According to PBE, SnGeSb2SeTe4 [Cm] (remark: doubtful: it includes the strain energy of another functional's geometry) has a ΔH_mix relative to Ge2Sb2SeTe4 (Cm) and Sn2Sb2SeTe4 (Cm) of 7.332 meV atom⁻¹.